When NaMn3AsTe2 (P21/m) is calculated with r2SCAN meta-GGA, the formation energy is -0.7 eV per atom.

When hcp Re is calculated with r2SCAN meta-GGA, the formation energy is 0.0 eV per atom.

We ran r2SCAN meta-GGA on V3CAs (Pnma) and found that its formation energy is -0.6 eV per atom.

We ran r2SCAN meta-GGA on Fe2P-type Pt₂Ge (spin-restricted) and found that its formation energy is -0.4 eV per atom.

We ran r2SCANh on Mg2TiO4 (P4122) and found that its formation energy is -3.2 eV per atom. Experimentally, Mg2TiO4 (Fd-3m) has a formation enthalpy of -2164 kJ/mol (298 K).

When PbFCl-type CaBrF (P4/nmm) is calculated with r2SCAN+rVV10, the formation energy is -3.3 eV per atom.

When NH₃BH₃ (Pmn2₁) is calculated with DFT (PBE), the formation energy is -0.3 eV per atom.

We ran r2SCAN+rVV10 on K₂PdBr₄ (P4/mmm) and found that its formation energy is -1.3 eV per atom. When K2PdBr4 (P4/mmm) is measured, the formation enthalpy is -908.8 kJ/mol.

When LaAuAl₂Ge (I4mm) is calculated with DFT (PBE), the formation energy is -0.7 eV per atom.

When MgBe₃O₄ (P6₃mc) is calculated with r2SCAN meta-GGA, the formation energy is -2.9 eV per atom.

When Rb2KAlAs2 (Ibam) is calculated with r2SCAN+rVV10, the formation energy is -0.7 eV per atom.

We ran r2SCAN+U on quadruple perovskite NaMn₇O₁₂ (Im3̄) and found that its formation energy is -2.0 eV per atom.

When TiTaAlC (P6₃mc) is calculated with DFT (PBE), the formation energy is -0.7 eV per atom.

When Bi₂InO₂F₅ (Cm) is calculated with r2SCAN+rVV10, the formation energy is -2.3 eV per atom.

When EuRhB (I4/mmm) is calculated with DFT (PBE), the formation energy is -0.4 eV per atom.

When KScPdSn (F4̄3m) is calculated with r2SCAN meta-GGA, the formation energy is -0.2 eV per atom.